DFT results

r2SCAN+U gives manganese tungsten oxide (MnWO4) (P21/c, No. 14) an effective mass of electrons of 0.59 m0.
r2SCAN meta-GGA gives IrSrSbO6 (P-31c, No. 163) an effective mass of electrons of 22.00 m0.